Simulation summary

r2SCAN+rVV10 run on hydroxylated hexagonal La2O3(0001), with 10.0 OH per nm², surface O atom (bonded to 5 La; 3.3 Å below the adsorbate-free surface's top heavy atom) beside the adsorbed product of the step O-H* + AlCl3 → O-AlCl2* + HCl, coverage 0.83 per nm² (remark: one of several forms of this termination; the surface is metastable, as it has a lower form; the product may have lower forms) finished: length of the shortest oxygen–lanthanum bond = 2.44 Å, length of the longest oxygen–lanthanum bond = 2.98 Å